{"compound": "monoclinic Ag2Zn2F7", "space_group": "C2/m, No. 12", "method": "GGA-PBEsol", "lowest Γ-point phonon frequency excluding acoustic modes (imaginary reported as negative) [cm^-1]": 56.12}